| compound | symmetry | case | theory | remark | result |
|---|---|---|---|---|---|
| In3GaP4 | P-43m | - | DFT (r2SCAN) | - | volume 24.3 Å³/atom |
| Li4ZnSi | P-3m1 | - | DFT (r2SCAN) | - | magnetic moment 0.00 μB/atom |
| TaAl | Cmmm | (111) surface, sites: 2 | RPA, on RPBE's structures | - | CO adsorption energy (RPA) -1.31 eV |
| RhScTe | F4̄3m | (110) face | DFT (r2SCAN) | - | ionization potential 3.59 eV |
| AgCoHf₄ | F4̄3m | - | DFT (r2SCAN) | - | ρ 12.68 g/cm3; signed distance to the hull of all other phases (positive above) 65 meV per atom; atomization energy per atom 5.63 eV/atom; density of states at the Fermi level 0.79 per eV per atom |
| AlOs₃V₂ | P4/mmm | - | DFT (r2SCAN) | - | bulk modulus B 293 GPa |
| Ca5Zn3 | I4/mcm | - | DFT (r2SCAN) | - | ΔEf -0.20 eV/atom |
| C₂CoEr | Amm2 | (100) face | DFT (r2SCAN) | on (100), with the saddle 0.53 eV below the gas | r2SCAN NH₃(g) dissociative chemisorption barrier 0.00 eV |